First-principles data

Mg₃GaAlN₄ (#9), neutral vacancy on the Ga sublattice, 36-atom supercell; r2SCAN (remark: doubtful); net spin magnetisation per cell: 3 μB